Calculated properties

According to HSE06, the O self-interstitial (O_i) in monoclinic ZrO2 (space group P21/c) (charge -1, spin 1/2, about C1 symmetry, nucleus: Zr with 7 O at 2.06 to 2.29 Å, 3.19 Å from the atom with the most spin) (remark: this charge is never the stable one; the isotropic part lacks core polarization) has an axial ⁹¹Zr hyperfine coupling b (A∥ = a + 2b) of 0.23 MHz.